Computed values

- Ba2PdSi3 (Fmmm): r2SCAN, with independent particles extinction coefficient k of the film at 248 nm 1.77, 248 nm refractive index (RI) of the film 1.80
- O20 Sn7 Ti3 (Cmmm, No. 65): r2SCAN with the gap of HSE06, with independent particles extinction coefficient k of the film at 248 nm 0.83, 248 nm refractive index (RI) of the film 2.51
- mullite-type Bi2Al4O9: r2SCAN with the gap of HSE06, with independent particles extinction coefficient k of the film at 248 nm 0.07, 248 nm refractive index (RI) of the film 2.47
- InSb4Te7 (P-3m1): r2SCAN+rVV10, with independent particles extinction coefficient k of the film at 248 nm 1.85, 248 nm refractive index (RI) of the film 0.79